An N atom (bonded to 3 Si at 1.66 to 1.93 Å; 3.6 Å from the defect's centre; 4.0 Å into the amorphous Si3N4 from the other interface) at a Si dangling bond (backed by three N) with Sb in place of the Si (charge -2; 6.5 Å into the amorphous Si3N4 from the interface) in a stack of SiO₂ film on Si₃N₄ was studied in HSE06 ΔSCF (remark: atoms' shifts narrowly missed their lab check; one small model of the interface; the defect has rebonded away from its first site), where its ΔEB(N 1s) relative to the same atom in the defect-free system equals -2.67 eV.
A silicon–germanium defect pair (Si_Al–Ge_Al) in AlN (charge -2, atom: N with 1 Si at 1.65 Å and 2 Al at 1.82 to 1.83 Å, 1.7 Å from the defect) was studied in HSE06 ΔSCF on r2SCAN geometries (remark: such values missed their lab check), where its ΔBE(N 1s) vs. defect-free bulk equals -1.97 eV.
Within PBEsol ΔSCF on r2SCAN+rVV10 geometries, an N atom (bonded to H, C and Si, and to Si of the surface) of intact adsorbed SiH2(NHtBu)2 on dried a-SiO₂ slab with a free OH coverage of 1.4 nm⁻² and strained Si exposed at the surface (coverage = 0.69/nm2) (remark: not checked against measurements; one small patch, and a learned potential made the glass; the surface is metastable, as it has a lower form) is found to have a core-level N 1s binding-energy shift (relative to N bonded to H, C and Si in gaseous SiH2(NHtBu)2) of 2.30 eV.
A copper–nitrogen defect pair (Cuᵢ–N_O) in monoclinic HfO₂ in No. 14 (charge 0, on the O site with 4 Hf at 2.14 to 2.25 Å, atom: N with 1 Cu at 1.92 Å and 4 Hf at 2.16 to 2.27 Å, part of the defect) was studied in HSE06 ΔSCF on r2SCAN geometries (remark: such values missed their lab check), where its N 1s BE shift referenced to the nitrogen-on-oxygen defect with charge -1 equals 0.86 eV.
Within HSE06 ΔSCF on r2SCAN+rVV10 geometries, an N atom (in C4H13AlN; bonded to 3 C and Al) of the adsorbed product of the step O-H* + AlH3(NEtMe2) → O-AlH2(NEtMe2)* + H2 on hydroxyl-terminated α-Al₂O₃(0001) at a bridging OH coverage of 15.3 nm⁻² (coverage = 0.73/nm2) (remark: not checked against measurements; the product may have lower forms) is found to have a core-level N 1s binding-energy shift (relative to N bonded to 3 C and Al in gaseous AlH3(NEtMe2)) of -1.90 eV.
Within r2SCAN ΔSCF on HSE06 geometries, an N atom (bonded to 3 Ge at 1.82 to 1.88 Å; 3.7 Å from the defect's centre; 0.9 Å into the amorphous GeO2 from the interface) at a Ge dangling bond (backed by three Ge) (charge 0; spin moment 1 μB; 0.9 Å into the Ge from the interface) in a stack of (001) germanium with a nitrided GeO₂ dielectric (remark: atoms' shifts narrowly missed their lab check; one small model of the interface; the mean of any spin-split line) is found to have a ΔEB(N 1s) relative to the same atom in the defect-free system of -0.05 eV.
Within CCSD(T) with a fixed core hole on r2SCAN+rVV10 geometries, an N atom (bonded to H and 2 C) of gaseous pyrrolidine (isolated, in vacuum) is found to have a ΔEB(N 1s) relative to N bound to 3 H in NH₃(g) of -0.92 eV.
An N atom (bonded to H, N and C; donating an H bond to O) of intact adsorbed benzotriazole on clean anatase TiO₂(101) surface (coverage = 0.86/nm2) was studied in r2SCAN ΔSCF on r2SCAN+rVV10 geometries (remark: not checked against measurements), where its core-level N 1s binding-energy shift (relative to N bonded to H, C and N in gaseous benzotriazole) equals -0.67 eV, its initial-state part of the N 1s shift (relative to N bonded to H, C and N in gaseous benzotriazole) equals 0.69 eV and its final-state (screening) part of the N 1s shift (relative to N bonded to H, C and N in gaseous benzotriazole) equals -1.36 eV.